Calculated properties

PtAl in Pmmn | v2-sregTM | DOS within ~0.2 eV of EF 0.396 states/eV per atom | mean Fermi speed 6.417 10⁵ m/s
BaLaIr in P3m1 | r2SCAN | DOS within ~0.2 eV of EF 0.513 states/eV per atom | mean Fermi speed 3.951 10⁵ m/s | ħω_p (directional average) 2.657 eV | intraband plasma frequency ωp (E ∥ ab) 2.822 eV | Drude plasma energy ħω_p along the c axis 2.291 eV | directionally averaged resistivity–mean free path product 33.44 10⁻¹⁶ Ω m²
RbMoSeO6 in P312, using the RbMoTeO6 cell parameters | PBEsol+U (remark: doubtful: a missing or small moment may come from starting with too little spin, or none) | DOS within ~0.2 eV of EF 0.197 states/eV per atom
Ga3Al2P3Sb2 in R3m, using the Ga3Al2P3As2 cell parameters | PBEsol | DOS within ~0.2 eV of EF 0.061 states/eV per atom
Ti4In3 in P6/mmm | r2SCAN+D3(BJ) | DOS within ~0.2 eV of EF 0.485 states/eV per atom
ZrTiV4 in F-43m | HSE06 | DOS within ~0.2 eV of EF 1.677 states/eV per atom
Ba2MgIn3 in Cm, +1.5% biaxial strain in (001), no Poisson relaxation | PBEsol | DOS within ~0.2 eV of EF 0.579 states/eV per atom | strain energy 3.611 meV atom⁻¹ | average in-plane normal stress (+ tensile, − compressive) 1.145 GPa
GaB2NSb2 in P3m1 | TASK | DOS within ~0.2 eV of EF 0.064 states/eV per atom
Co5Al4Si in P4/mmm | HSE06 | DOS within ~0.2 eV of EF 0.220 states/eV per atom | spin polarization near the Fermi level 12.55 % | maximum local spin moment 0.970 μ_B
TiGe in Cmcm | PBEsol | DOS within ~0.2 eV of EF 0.468 states/eV per atom | mean Fermi speed 2.810 10⁵ m/s
L11 PtCu, at 6 GPa | HSE06 | DOS within ~0.2 eV of EF 0.289 states/eV per atom | mean Fermi speed 10.79 10⁵ m/s
CaF2-type PtAl2, uniaxial [001] strain of -1.2% | r2SCAN | DOS within ~0.2 eV of EF 0.377 states/eV per atom | mean Fermi speed 10.36 10⁵ m/s | strain energy 0.810 meV atom⁻¹ | uniaxial tensile stress (negative in compression) -1.231 GPa
Co2ZrGe2 in I4/mmm, biaxially strained by +1.6% in the (110) plane | LDA (VWN) | DOS within ~0.2 eV of EF 0.682 states/eV per atom
CaMgCu in P4/nmm | PBEsol | DOS within ~0.2 eV of EF 0.581 states/eV per atom | Voigt–Reuss–Hill shear modulus 20.15 GPa | Young's modulus (Voigt–Reuss–Hill average) 52.08 GPa | C11 62.26 GPa | C12 35.94 GPa | C13 29.39 GPa
Hf2ScN in P63/mmc, -2.4% uniaxial strain along [11-20] | TASK | DOS within ~0.2 eV of EF 0.649 states/eV per atom
TiHf2NbC4 in Pmm2 | r2SCAN+SOC | DOS within ~0.2 eV of EF 0.219 states/eV per atom